* SiH3OC(CH3)(CHC(CH3)(O))(a) fragmentation to acac(a) + SiH3(a) on (011)-oriented, Si-terminated RhSi (MnP type, axes chosen so that b < a < c), acac: acetylacetonate: optB88-vdW//rev-vdW-DF2 (remark: the same calculation in rev-vdW-DF2 missed its lab check; a lower, chelated state may have been missed; DFT didn't follow the whole path) activation barrier from the adsorbed reactant 0.93 eV
* elementary step cyclo[CCH2CH2CHCHCH2CHCH]* → cyclo[CCCH2CH2CHCHCH2CH]* + H* on the Rh(211) surface: r2SCAN+rVV10//rev-vdW-DF2 (remark: the same calculation in rev-vdW-DF2 missed its lab check; the slab's lower magnetic state isn't used) activation barrier from the adsorbed reactant 0.52 eV
* elementary step CH3CHCH* → CH3CCH* + H* on the Si-terminated (011) surface of PtSi (axes b < a < c): rev-vdW-DF2 (remark: this method missed its lab check) activation barrier from the adsorbed reactant 1.45 eV
* TaBr3* → TaBr2* + Br* on the N-terminated ε-TaN(10-11) surface: rev-vdW-DF2 (remark: this method missed its lab check) activation barrier from the adsorbed reactant 0.19 eV